First-principles data

Crystal	Space group	System	Functional	Remark	Result
monoclinic MgPb<sub>7</sub>Se<sub>8</sub>	C2/m	-	PET-OMat-S (machine-learned potential)	-	formation energy -0.6 eV per atom
orthorhombic Sr<sub>2</sub>SnO<sub>4</sub>	Fddd	-	rigid-ion Morse (force field)	-	polycrystalline shear modulus in the Voigt-Reuss-Hill approximation 13.81 GPa; Young's modulus (Voigt–Reuss–Hill average) 38.27 GPa; Poisson's ratio ν<sub>H</sub> in the Hill approximation 0.385; isotropic aggregate V<sub>P</sub> 4.000 km/s; speed of sound (shear waves, polycrystal) 1.728 km/s; θ<sub>D</sub>^el 220.3 K
rhombohedral MgSc<sub>4</sub>PdCu<sub>2</sub>	R-3m	-	r2SCAN	-	average DOS within approximately ±0.4 eV of the Fermi level 0.751 states/eV per atom
orthorhombic CaMg<sub>2</sub>MnSe<sub>4</sub>	Fmmm	-	r2SCAN	-	a-axis length 7.960 Å; lattice parameter b 7.963 Å; c-axis lattice parameter 11.05 Å
sinoite (Si<sub>2</sub>N<sub>2</sub>O)	-	-	TM	-	median optical transition energy E<sub>med</sub> 10.80 eV
orthorhombic Ca<sub>2</sub>Pd<sub>2</sub>Ag	Immm	-	r2SCAN+SOC	doubtful: it includes the strain energy of another functional's geometry	formation energy -0.6 eV per atom
tetragonal WMn<sub>2</sub>Si	P4/mmm	Ge<sub>Si</sub> defect, on 1 of 8 sublattice sites	HSE06	doubtful	net magnetic moment of the simulation cell (spin only) 0.000 μB
tetragonal Ta<sub>8</sub>V(100) slab	I4/mmm	slab thickness = 9.7 Å	HISS	-	theoretical electronic band gap 0.0 eV
tetragonal CuAuInAlTe<sub>4</sub>	I-4	-	HSE06	-	m<sub>e</sub>* 0.09 m_e
rhombohedral ScIn<sub>2</sub>CrS<sub>6</sub>	R3	Sc<sub>In</sub><sup>×</sup> defect (site 1 of 2), 40-atom supercell	HSE06	-	theoretical maximum gap around the Fermi energy 2.383 eV; theoretical energy separation between the highest filled and lowest empty states 2.383 eV; net magnetic moment of the simulation cell (spin only) 12 μB; maximum atom-resolved spin moment 2.962 μB
monoclinic MgTl<sub>2</sub>SiTe<sub>2</sub>Se<sub>2</sub>	C2	-	HSEsol	-	theoretical electronic band gap 1.1 eV
L21 MnCo<sub>2</sub>Al(110) slab	-	slab thickness = 9.9 Å	PBEsol	-	magnetic moment per atom 1.1 μB per atom